1. BST 50/50 (BaSrTi2O6) [Pm, #6], +2.4% biaxial strain in the (100) plane: DFT (PBEsol) (remark: doubtful) shortest distance from Sr to its first shell of neighbours 2.670 Å
2. Sr2TiRuO6 [I4/m, #87], -1.6% biaxial strain in the (001) plane: DFT (PBEsol) (remark: doubtful: the run may have ended in a false, metastable or unconverged electronic or spin state) shortest distance from Sr to its first shell of neighbours 2.614 Å, longest distance from Sr to its first shell of neighbours 2.889 Å